{"formula": "O-transfer step from adsorbed CH3C(CH)O to the Mo(110) surface, CH3C(CH)O* → CH3CCH* + O*", "xc": "rev-vdW-DF2", "stretched C-O bond length in the TS geometry (bond breaking) [Å]": 1.62, "modulus of the imaginary harmonic frequency of the transition structure on a rigid slab [1/cm]": 362, "transition-state net Bader charge of the adsorbate [e]": -1.61, "zero-point energy correction to the forward activation energy [eV]": -0.04}